DFT results

crystal  space group  functional  result
LaAuSnS  R-3m  r²SCAN+rVV10  G-modulus 14.3 GPa; E-modulus 40.1 GPa; negative ratio of transverse to axial strain 0.40; mass per unit volume 7.57 g/cm^3; bulk modulus 67.2 GPa; universal elastic anisotropy (AU) 1.8
FNa5O16Pr4Si4  I-4  r²SCAN  effective mass of holes in the a–b plane 28 m_e; c-axis hole effective mass 6.8 m_e